{"formula": "Cs₂KTiF₆", "sg": "Fm3̄m", "case": "ε_biax = -1.5% in the (111) plane", "xc": "r²SCAN", "net magnetization [Bohr magnetons per atom]": 0.10}